First-principles data

VASP (HSE06 single points, Freysoldt) run on fourfold vacancy beside Sn in polar HfO2 at Δμ(O) = −3.9 eV finished: first-electron trap depth = 2.94 eV, optical trap depth E_opt for the first electron = 4.56 eV, U_eff = -0.443 eV